[HISS] IrCo2NiGa4 (space group R-3m), (11-20) surface, 6.2 Å film (remark: doubtful: it includes the strain energy of another functional's geometry): surface energy γ = 1.3 J/m²
[LDA] MnFe2Ni3 (space group Amm2), (010) surface, 3.4 Å film (remark: doubtful: it includes the strain energy of another functional's geometry): surface energy γ = 3.1 J/m²
[r²SCAN] Bi2Te2Se(010) surface (space group P2_1/m, #11), 10.8 Å film (remark: doubtful: the cell's symmetry or starting geometry may have kept it from a lower structure): surface energy γ = 0.3 J/m²
[HSE] Ti3C2N(010) surface (space group Immm, #71), 6.4 Å film (remark: doubtful: it includes the strain energy of another functional's geometry): surface energy γ = 1.7 J/m²
[r²SCAN] Ti3GeC (space group Cmcm), (110) surface, 6.0 Å film: surface energy γ = 2.5 J/m²
[PET-OMAD-S (machine-learned potential)] Sn4S5(001) surface (space group I4/m, #87), 5.5 Å film: surface energy γ = 0.2 J/m²
[GGA-PBEsol] CaZnGa3(100) surface (space group I-4m2, #119), 6.2 Å film: surface energy γ = 1.0 J/m²
[r²SCAN] K2SnBr4 (space group C2/m), (001) surface, 15.7 Å film: surface energy γ = 0.1 J/m²
[rev-vdW-DF2] Ca4AuZn (space group P4/mmm), (110) surface, 10.3 Å film (remark: doubtful: it includes the strain energy of another functional's geometry): surface energy γ = 0.7 J/m²
[LDA] LiSr2RuO6(100) surface (space group I4/m, #87), 5.4 Å film (remark: doubtful: it includes the strain energy of another functional's geometry): surface energy γ = 1.4 J/m²
[r²SCAN+D3(BJ)+SOC] In2GaNSb2(11-20) surface (space group P3m1, #156), 10.3 Å film (remark: doubtful: it includes the strain energy of another functional's geometry): surface energy γ = 0.3 J/m²
[rev-vdW-DF2] Ti4GaSn(11-20) surface (space group P-6m2, #187), 6.9 Å film (remark: doubtful: it includes the strain energy of another functional's geometry): surface energy γ = 1.7 J/m²
[SevenNet-0 (machine-learned potential)] CaAg2SiSe4 (space group I222), (100) surface, 14.1 Å film (remark: doubtful: the cells may differ in a second way, such as a distortion that only some of them made, so their differences needn't come from the stated change): surface energy γ = 0.2 J/m²
[HSE] Sc8C2O(110) surface (space group C2/m, #12), 16.8 Å film (remark: doubtful: it includes the strain energy of another functional's geometry): surface energy γ = 1.4 J/m²
[BEEF-vdW] Ti3Cu2(110) surface (space group I4/mmm, #139), 4.3 Å film (remark: doubtful: it includes the strain energy of another functional's geometry): surface energy γ = 1.7 J/m²
[SOGGA] Ti6AuAs2(10-10) surface (space group P-62m, #189), 18.2 Å film (remark: doubtful: it includes the strain energy of another functional's geometry): surface energy γ = 2.2 J/m²